DFT results

1. unsupported (-111) nanosheet comprising 6 cationic layers of m-HfO2 (P21/c), bare, doped with 1 Ta for Hf and 1 N for O per 44 Å² cell, dopants in the middle layers: one-shot HSE06 on r²SCAN+rVV10 orbitals and geometries (remark: not checked against measurements) solution energy (taking up monoclinic TaON and giving off monoclinic HfO2) 0.523 eV per Ta